First-principles data

AlCuPt, (110)-oriented slab, approximately 8 Å thick, with Co on the outermost Cu sites by r2SCAN+SOC -> magnetic moment per atom 0.38 μB/atom